Computed values

Q: What does MACE-MPA-0 (machine-learned potential) give for NiGe (F-43m, no. 216)?
A: The energy of formation is 0.29 eV per atom.

Q: What does PBE+U give for EuMnSi (Pnma, no. 62)?
A: The energy of formation is -0.14 eV per atom.

Task: estimate the revTPSS result for MgCoF4 (Cmmm) (remark: doubtful: it includes the strain energy of another functional's geometry).
Answer: energy of formation -2.65 eV per atom

Task: estimate the LAK result for MnRu3Pt2Pd2 (Pmmm, no. 47) (remark: not the ground state; doubtful: it includes the strain energy of another functional's geometry).
Answer: energy of formation 0.04 eV per atom

Q: What does PBE+U give for Tl2PdFeF7 (Imma, no. 74)?
A: The energy of formation is -2.13 eV per atom.

Task: estimate the DFT (PBEsol) result for Ti4FeIr2Cu (R-3m, no. 166).
Answer: energy of formation -0.59 eV per atom

Task: estimate the PET-OMat-S+D3(BJ) (machine-learned potential) result for CaMg2AsBi (P3m1).
Answer: energy of formation -0.70 eV per atom

Q: What does DFT (LDA) give for an isolated sheet of SnSSe (remark: doubtful: it includes the strain energy of another functional's geometry)?
A: The energy of formation is -0.37 eV per atom.

Q: What does PW91 give for KB2C6 (Amm2, no. 38) (remark: doubtful: it includes the strain energy of another functional's geometry)?
A: The energy of formation is -0.10 eV per atom.

Q: What does DFT (r2SCAN) give for W6CoPt (P4/mmm, no. 123) (remark: doubtful: it includes the strain energy of another functional's geometry)?
A: The energy of formation is 0.19 eV per atom.

Q: What does MACE-MPA-0 (machine-learned potential) give for Co2Au3 (R-3m, no. 166)?
A: The energy of formation is 0.28 eV per atom.

Q: What does DFT (r2SCAN) give for Cr2MoN3 (P-62m, no. 189) (ordered, space group P-62m, 42% unlike pairs) (remark: doubtful: it includes the strain energy of another functional's geometry)?
A: The energy of formation is -0.53 eV per atom.

Q: What does DFT (PBE) give for Bi2FeAlO6 (R3)?
A: The energy of formation is -1.61 eV per atom.

Task: estimate the PET-MAD-S 1.6+D3(BJ) (machine-learned potential) result for ordered RbMg0.5Zn0.5F3 (P4/mmm, no. 123).
Answer: energy of formation -3.24 eV per atom

Q: What does PBE+U give for Cs4CdMn3F12 (R-3m)?
A: The energy of formation is -2.94 eV per atom.

In the lab, SiO2 (P3221) shows a formation enthalpy of -910.9 kJ/mol (low quartz (α-quartz), 298 K).
Task: estimate the WC result for alpha-quartz SiO2 (P3221, no. 154).
Answer: energy of formation -2.77 eV per atom

Q: What does revPBE give for FeCr2S2Se2 (C2/m, no. 12) (remark: doubtful: it includes the strain energy of another functional's geometry)?
A: The energy of formation is -0.45 eV per atom.

Q: What does DFT (PBEsol) give for ordered Zn0.5Hg0.5Te (P4/mmm, no. 123)?
A: The energy of formation is -0.09 eV per atom.

Q: What does DFT (PBEsol) give for ordered PdNiSi0.5Ge1.5 (Pm, no. 6)?
A: The energy of formation is -0.46 eV per atom.

Q: What does RPBE give for ordered Al0.25In0.75P (P-43m, no. 215) (remark: doubtful: it includes the strain energy of another functional's geometry)?
A: The energy of formation is -0.34 eV per atom.

Q: What does DFT (PBE) give for PdNi2Si3 (P4mm, no. 99) (remark: doubtful: it includes the strain energy of another functional's geometry)?
A: The energy of formation is -0.40 eV per atom.

Q: What does DFT (PBEsol) give for LiAg2PS4 (I-42m, no. 121)?
A: The energy of formation is -0.45 eV per atom.

Experimentally, Nb2O5 (phase not stated) has a formation enthalpy of -455.2 kcal/mol (298 K, combustion calorimetry).
Task: estimate the BLYP result for ζ-Nb2O5.
Answer: energy of formation -2.93 eV per atom

Q: What does PET-MAD-S 1.6 (machine-learned potential) give for ordered Ta0.25Nb0.75P (Cmmm, no. 65) (remark: doubtful: it relaxed to a cell whose proportions differ from the given one's by over 8%)?
A: The energy of formation is -0.60 eV per atom.

Task: estimate the RPBE result for IrPt2Ni2Si4 (P3m1, no. 156).
Answer: energy of formation -0.32 eV per atom

Task: estimate the PBE+D3(BJ) result for Ga2AlNP2 (Imm2, no. 44).
Answer: energy of formation -0.49 eV per atom

Q: What does SevenNet-0 (machine-learned potential) give for perovskite ZnGeO3 (Pnma, no. 62)?
A: The energy of formation is -1.49 eV per atom.

Task: estimate the DFT (PBE) result for InGaSe3 (R-3, no. 148).
Answer: energy of formation -0.42 eV per atom

Q: What does BLYP give for NaScSn2O6 (I-42m, no. 121) (remark: doubtful: it includes the strain energy of another functional's geometry)?
A: The energy of formation is -1.89 eV per atom.

Q: What does SCAN give for AgIn (P4mm, no. 99) (initial space group P4mm) (remark: doubtful: it includes the strain energy of another functional's geometry)?
A: The energy of formation is 0.03 eV per atom.

Q: What does DFT (PBEsol) give for ScCu2GaO4 (C2/m, no. 12)?
A: The energy of formation is -1.89 eV per atom.

Q: What does DFT (LDA) give for TaTiRu3Co3 (P4mm) (remark: doubtful: it includes the strain energy of another functional's geometry)?
A: The energy of formation is -0.22 eV per atom.